Simulation summary

* ZrHCl2 [Cmcm, orthorhombic]: r2SCAN+rVV10 calculated band gap 0.00 eV